Simulation summary

* B3-type GaN with cation-site occupancies of 4.17% Ca and 2.08% Ta, zero external stress, random alloy modelled by one Ga₄₅Ca₂TaN₄₈ SQS: r2SCAN+rVV10 (remark: not checked against measurements) energy relative to the wurtzite phase 30.9 meV per formula unit
* layered hexagonal ZnO doped with 4.17 cat% Ca, held flat, zero external stress, random alloy modelled by one Zn₄₆Ca₂O₄₈ SQS: LDA (remark: not checked against measurements) energy relative to the wurtzite phase 114.9 meV per formula unit
* layered hexagonal AlN co-doped with 8.33 cat% Zn and 8.33 cat% Hf, held flat, zero external stress, random alloy modelled by one Al₄₀Zn₄Hf₄N₄₈ SQS: r²SCAN (remark: not checked against measurements) energy relative to the wurtzite phase 195.8 meV per formula unit
* sphalerite-type AlN with Dy occupying 8.33% of the cation sublattice, zero external stress, random alloy modelled by one Al₄₄Dy₄N₄₈ SQS: r2SCAN+rVV10 (remark: not checked against measurements) energy relative to the wurtzite phase 58.1 meV per formula unit
* rock salt AlN with Ca on 18.8% of the cation sites and compensating vacancies on 6.25% of the N sites, stress-free, one quasi-random Al39Ca9N45 cell: PBEsol (remark: the same calculation in r2SCAN+rVV10 missed its lab check) energy relative to the wurtzite phase 192.9 meV per formula unit
* layered hexagonal (held flat) Ga0.75Sc0.25N with Lu on 4.17% of the cation sites, stress-free, one quasi-random Ga34Sc12Lu2N48 cell: r2SCAN+rVV10 (remark: not checked against measurements) energy relative to the wurtzite phase 240.1 meV per formula unit
* sphalerite-type AlN with Ga occupying 50% of the cation sublattice, zero external stress, random alloy modelled by one Al₂₄Ga₂₄N₄₈ SQS: HSE06 on r2SCAN+rVV10 geometries (remark: not checked against measurements) energy relative to the wurtzite phase 29.0 meV per formula unit
* rock salt Al0.83Sc0.17N with Lu on 2.08% of the cation sites, stress-free, one quasi-random Al39Sc8LuN48 cell: PBEsol (remark: the same calculation in r2SCAN+rVV10 missed its lab check) energy relative to the wurtzite phase 125.4 meV per formula unit
* layered hexagonal (held flat) Al0.83Sc0.17N with Y on 8.33% of the cation sites, stress-free, one quasi-random Al36Sc8Y4N48 cell: HSE06 on r2SCAN+rVV10 geometries (remark: not checked against measurements) energy relative to the wurtzite phase 148.6 meV per formula unit
* zinc blende AlN with Ge on 12.5% of the cation sites and compensating vacancies on 4.17% of the cation sites, stress-free, one quasi-random Al40Ge6N48 cell: HSE06 on r2SCAN+rVV10 geometries (remark: not checked against measurements) energy relative to the wurtzite phase 53.7 meV per formula unit
* layered hexagonal AlN co-doped with 16.7 cat% Be and 16.7 cat% Hf, held flat, zero external stress, random alloy modelled by one Al₃₂Be₈Hf₈N₄₈ SQS: LDA (remark: not checked against measurements) energy relative to the wurtzite phase 131.1 meV per formula unit
* layered hexagonal ZnO doped with 75 cat% Mg, held flat, zero external stress, random alloy modelled by one Mg₃₆Zn₁₂O₄₈ SQS: r²SCAN (remark: not checked against measurements) energy relative to the wurtzite phase -41.0 meV per formula unit
* layered hexagonal ZnO doped with 8.33 cat% Mg, held flat, zero external stress, random alloy modelled by one Zn₄₄Mg₄O₄₈ SQS: r²SCAN (remark: not checked against measurements) energy relative to the wurtzite phase 103.3 meV per formula unit
* layered hexagonal AlN doped with 16.7 cat% Gd, held flat, zero external stress, random alloy modelled by one Al₄₀Gd₈N₄₈ SQS: PBEsol (remark: not checked against measurements) energy relative to the wurtzite phase 217.8 meV per formula unit
* sphalerite-type Al₀.₈₃Sc₀.₁₇N with Lu occupying 8.33% of the cation sublattice, zero external stress, random alloy modelled by one Al₃₆Sc₈Lu₄N₄₈ SQS: r²SCAN (remark: not checked against measurements) energy relative to the wurtzite phase 90.6 meV per formula unit
* zinc blende AlN with Sc on 12.5% of the cation sites, stress-free, one quasi-random Al42Sc6N48 cell: LDA (remark: not checked against measurements) energy relative to the wurtzite phase 64.6 meV per formula unit
* rock salt AlN with Yb on 25% of the cation sites, stress-free, one quasi-random Al36Yb12N48 cell: HSE06 on r2SCAN+rVV10 geometries (remark: the same calculation in r2SCAN+rVV10 missed its lab check) energy relative to the wurtzite phase 320.9 meV per formula unit
* layered hexagonal Al₀.₆₇Sc₀.₃₃N (layers constrained to be planar) co-doped with 2.08% Be on the cation sublattice and 2.08% O on the anion sublattice, zero external stress, random alloy modelled by one Al₃₁Sc₁₆BeN₄₇O SQS: LDA (remark: not checked against measurements) energy relative to the wurtzite phase 38.5 meV per formula unit
* vacancy-compensated Ge-doped zinc-blende GaN (Ge on 18.8% and vacancies on 6.25% of cation sites), zero external stress, random alloy modelled by one Ga₃₆Ge₉N₄₈ SQS: r2SCAN+rVV10 (remark: not checked against measurements) energy relative to the wurtzite phase 27.1 meV per formula unit
* layered hexagonal Al₀.₆₇Sc₀.₃₃N doped with 8.33 cat% B, held flat, zero external stress, random alloy modelled by one Al₂₈Sc₁₆B₄N₄₈ SQS: r2SCAN+rVV10 (remark: not checked against measurements) energy relative to the wurtzite phase 138.0 meV per formula unit
* layered hexagonal Al₀.₆₇Sc₀.₃₃N doped with 25 cat% Ga, held flat, zero external stress, random alloy modelled by one Al₂₀Sc₁₆Ga₁₂N₄₈ SQS: LDA (remark: not checked against measurements) energy relative to the wurtzite phase 99.5 meV per formula unit
* B-substituted AlN in the rocksalt structure (B cation-site fraction 8.33%), zero external stress, random alloy modelled by one Al₄₄B₄N₄₈ SQS: r²SCAN (remark: the same calculation in r2SCAN+rVV10 missed its lab check) energy relative to the wurtzite phase 410.6 meV per formula unit
* sphalerite-type AlN with Gd occupying 33.3% of the cation sublattice, zero external stress, random alloy modelled by one Al₃₂Gd₁₆N₄₈ SQS: r²SCAN (remark: not checked against measurements) energy relative to the wurtzite phase 83.8 meV per formula unit
* layered hexagonal GaN doped with 16.7 cat% Lu, held flat, zero external stress, random alloy modelled by one Ga₄₀Lu₈N₄₈ SQS: LDA (remark: not checked against measurements) energy relative to the wurtzite phase 340.4 meV per formula unit
* rock salt GaN with compensating vacancies on 2.08% of the cation sites and compensating vacancies on 2.08% of the N sites, Ga₄₇N₄₇ cell at its equilibrium lattice parameters: r2SCAN+rVV10 (remark: this method missed its lab check) energy relative to the wurtzite phase 780.0 meV per formula unit
* zinc blende Al0.67Sc0.33N with Ca on 12.5% of the cation sites and compensating vacancies on 4.17% of the N sites, stress-free, one quasi-random Al26Sc16Ca6N46 cell: HSE06 on r2SCAN+rVV10 geometries (remark: not checked against measurements) energy relative to the wurtzite phase 156.7 meV per formula unit
* sphalerite-type AlN with Gd occupying 25% of the cation sublattice, zero external stress, random alloy modelled by one Al₃₆Gd₁₂N₄₈ SQS: HSE06 on r2SCAN+rVV10 geometries (remark: not checked against measurements) energy relative to the wurtzite phase 114.5 meV per formula unit
* sphalerite-type ZnO with Be occupying 50% of the cation sublattice, zero external stress, random alloy modelled by one Zn₂₄Be₂₄O₄₈ SQS: r2SCAN+rVV10 (remark: not checked against measurements) energy relative to the wurtzite phase -14.9 meV per formula unit
* zb-Al₀.₆₇Sc₀.₃₃N with 6.25% of the cations replaced by Ca and 2.08% of the N sites left vacant for charge compensation, zero external stress, random alloy modelled by one Al₂₉Sc₁₆Ca₃N₄₇ SQS: PBEsol (remark: not checked against measurements) energy relative to the wurtzite phase 132.8 meV per formula unit
* layered hexagonal GaN co-doped with 8.33 cat% Zn and 8.33 cat% Hf, held flat, zero external stress, random alloy modelled by one Ga₄₀Zn₄Hf₄N₄₈ SQS: r²SCAN (remark: not checked against measurements) energy relative to the wurtzite phase 369.9 meV per formula unit
* Gd-substituted Al₀.₈₃Sc₀.₁₇N in the rocksalt structure (Gd cation-site fraction 4.17%), zero external stress, random alloy modelled by one Al₃₈Sc₈Gd₂N₄₈ SQS: LDA (remark: the same calculation in r2SCAN+rVV10 missed its lab check) energy relative to the wurtzite phase 163.7 meV per formula unit
* layered hexagonal (held flat) Al0.83Sc0.17N with compensating vacancies on 4.17% of the cation sites and compensating vacancies on 4.17% of the N sites, zero external stress, random alloy modelled by one Al₃₈Sc₈N₄₆ SQS: LDA (remark: not checked against measurements) energy relative to the wurtzite phase 41.8 meV per formula unit